Calculated properties

amorphous In-Ga-O with In:Ga = 1:1, O atom (bonded to 1 In and 2 Ga; 3.68 Å from the defect) at an O vacancy (charge 0; the missing O was bonded to 3 In and 1 Ga; nearest metals Ga at 1.6 Å, In at 2.1 Å, In at 2.3 Å, In at 2.6 Å and In at 3.2 Å) by DFT (r2SCAN) (remark: not checked against measurements; a learned potential made the glass; with the core hole its sign may differ) => initial-state O 1s binding energy relative to the average for oxygen in the defect-free film -0.09 eV, change in the atom's initial-state O 1s binding energy on introducing the defect -0.03 eV
Al3O3N in the amorphous state, reaction Al-O + NH3 → Al-NH2 + H-O of one molecule with one Al-O bond, at one 1.98 Å bond picked for a low transition state, with the attacked Al bonded to 4 O and 1 N, and the leaving O to 3 Al at angles of 89° and 138° to the bond by transition-state theory on r2SCAN+rVV10 (remark: not checked against measurements; a learned potential made the glass; other bonds change too; may be several orders of magnitude too high; the search is unsure in glasses with a metal; includes the molecule's move from another atom, where it may react more easily; rough, as the saddle's unstable mode wasn't resolved; the attacked bond doesn't fully break; a higher saddle may lie on the way; no tunnelling or back reaction) => base-10 logarithm of the unimolecular rate constant in s⁻¹ for reaction of the pre-reactive complex at 25 °C 4.1
uncovered (110) face of molybdenum, Si atom (bonded to 3 O and C) of intact adsorbed (3-aminopropyl)triethoxysilane, coverage 0.65 per nm² by r2SCAN ΔSCF on r2SCAN+rVV10 geometries (remark: its lab check passed, but had no case like this) => Si 2p3/2 core-level binding energy relative to EF (calibrated against one experimental peak) 102.65 eV
(22-45) twin boundary of TaN with the WC structure by PBEsol + Landauer transport (remark: the same calculation in r2SCAN missed its lab check on pure metals' clean boundaries; a lower structure may exist; sensitive to the cell, as the crystal has few channels; its magnetic state is unsure) => specific resistance 60.5 fΩ m², R̄ 69.7 %, areal Landauer conductance 0.01152 ×10¹⁵ S/m²
HfZrO4 (space group Pc), C on O's site next to Mg on Hf's site, an ordered alloy, in its lowest form at each charge by hybrid DFT (HSE06) (remark: not checked against measurements) => minimum eigenvalue of the elastic dipole tensor P(q = +2), electron chemical potential at the VBM (positive for a defect that expands the host) -0.3 eV, elastic dipole P_mid (intermediate eigenvalue, positive for outward expansion of the crystal), charge +2, EF = VBM 6.6 eV, P1 in the +2 charge state for EF = Ev (elastic dipole principal values ordered P1 ≥ P2 ≥ P3, positive for dilatation of the crystal) 11.8 eV
amorphous Si3N4 with 4.3 F and 4.3 NH per nm², N atom (bonded to 2 C and Hf; one of 3 alike) of intact adsorbed Hf(NMe2)4, coverage 0.86 per nm² by r2SCAN+rVV10 (remark: one small patch, and a learned potential made the glass; the surface is metastable, as it has a lower form) => shortest N–C bond length 1.44 Å, maximum N–C bond length 1.46 Å, bond distance R(N–Hf) 2.04 Å, height h above the top non-H atom of the adsorbate-free slab 1.9 Å
bond-breaking step Ir(CH2CHCH2)(CO)3* → Ir(CH2CCH2)(CO)3* + H* on oxygen-precovered iridium (211), 7.7 O nm⁻², 1.82 nm² cell by rev-vdW-DF2 (remark: this method missed its lab check on clean surfaces' barriers; the barrier may be too high, as the path starts above the reactants' lowest state) => ETS − E(gas-phase reactant) -1.47 eV, TS energy shift, covered minus clean surface, gas-referenced 2.47 eV
Ga vacancy near the SiO2 interface on both polar faces of GaN, 0.6 Å into the GaN from interface 1, the Ga face, (0001), of GaN against SiO2, at a site bonded to 3 N + 1 O by hybrid DFT (HSE06) (remark: one site in one model) => total spin magnetization in charge state +3 0.00 μ_B, closest N–N distance across the vacancy at charge +3 1.09 Å
amorphous indium gallium zinc oxide with an atomic ratio of In:Ga:Zn = 3:2:1, In atom (bonded to 6 O; 3.08 Å from the defect) at an O vacancy (charge +2; the missing O was bonded to 1 Ga and 3 Zn; nearest metals Zn at 2.4 Å, Zn at 2.5 Å, Zn at 2.6 Å, Ga at 2.7 Å and In at 3.1 Å) by DFT (r2SCAN) (remark: not checked against measurements; a learned potential made the glass; without the cell's charged background, about 0.2 eV higher per unit of positive charge; with the core hole its sign may differ) => initial-state In 1s binding energy relative to the average for indium in the defect-free film 0.13 eV, change in the atom's initial-state In 1s binding energy on introducing the defect 0.11 eV
gas-phase reaction of RuF5 with HN(CH3)2 to form Ru(N(CH3)2)F4 by proton transfer and HF elimination by PBE0-D3(BJ)//ωB97X-D3(BJ) (remark: the same calculation in ωB97M-V missed its lab check on activation energies) => enthalpic barrier on the quartet potential energy surface at 298 K with respect to infinitely separated reactants -108.2 kJ/mol
H-terminated 4H-SiC(000-1) (one H per surface C), surface C atom (bonded to H and 2 Si, and to O of the adsorbate; 0.3 Å above the adsorbate-free surface's top heavy atom) beside adsorbed atomic O, coverage 1.02 per nm² by r2SCAN+rVV10 (remark: at best metastable, as a reacted form is lower; a bond of the surface opens) => bond distance R(C–H) 1.10 Å, bond distance R(C–Si) 1.87 Å, C–O(ads) bond length 1.40 Å
a-SiO2 surface, OH coverage 4.1 nm⁻², reaction O-H* + O-Sb(OEt)2* → (O)2Sb(OEt)* + EtOH (later ligand exchange; following O-H* + Sb(OEt)3 → O-Sb(OEt)2* + EtOH; the grafted Sb is bonded to one O of the surface), 1.45 nm² cell by transition-state theory on r2SCAN+rVV10 (remark: this method missed its lab check on barriers; one patch of a glass that a learned potential made; the products lie above the transition state) => log10 of the rate coefficient for crossing the barrier, in s⁻¹, at 100 °C 4.7, log10 of the rate coefficient for crossing the barrier, in s⁻¹, at 200 °C 6.4, log10 of the rate coefficient for crossing the barrier, in s⁻¹, at 300 °C 7.5, log10 of the rate coefficient for crossing the barrier, in s⁻¹, at 400 °C 8.2